First-principles data

- Pt5InAs (P4/mmm, No. 123), +3% (100) biaxial strain: r2SCAN+rVV10 computed band gap Eg 0.00 eV
- SnSi2Ge3 (Cm, No. 8), atomic ordering with Cm symmetry: HSE06@PBE computed band gap Eg 0.64 eV
- Ag3YBr6 (Fm-3m): HSE06@PBE computed band gap Eg 1.62 eV
- In3GaAl2N6 (Cm, No. 8), +2.4% (001) biaxial strain: HSE06@PBE computed band gap Eg 1.91 eV
- CuSe (Fm-3m, No. 225): SCAN computed band gap Eg 0.00 eV
- TiV2Si2C5 (R3m, No. 160): MS2 computed band gap Eg 0.00 eV
- ZrNb7 (P2/m): PBE computed band gap Eg 0.00 eV
- Zn3InAlO6 (R3m, No. 160), uniaxial [0001] strain of +2%: HSE06+D3(BJ) computed band gap Eg 2.99 eV
- Ba2TiPbO6 (Amm2, No. 38): HSE06 computed band gap Eg 1.69 eV
- Sc3GaN4 (P4/mmm, No. 123): LDA (remark: doubtful: the gap is so narrow that the bands may be crossed or inverted) computed band gap Eg 0.05 eV
- PbZrO3 (P4mm, No. 99): HSE06@PBE computed band gap Eg 3.18 eV
- Mo2SSe3, atomically thin sheet, isotropic in-plane strain of -0.8%: LDA computed band gap Eg 1.64 eV
- α-WO3 (P4/nmm, No. 129), -2% (110) biaxial strain: TPSS computed band gap Eg 0.54 eV; vs measured: unstrained WO3 (P21/c): band gap = 2.75 eV
- HfTiO2S2 (Cmmm, No. 65), at a pressure of 16 GPa: HSE03 computed band gap Eg 0.00 eV
- Pb2HgSTe2 (P3m1, No. 156), keeping the Cd2HgSTe2 lattice: r2SCAN0 (remark: doubtful: the step to a band edge, which was taken from another method's bands, may not hold here) computed band gap Eg 0.94 eV
- TaSTe (P-6m2, No. 187): PBE computed band gap Eg 0.00 eV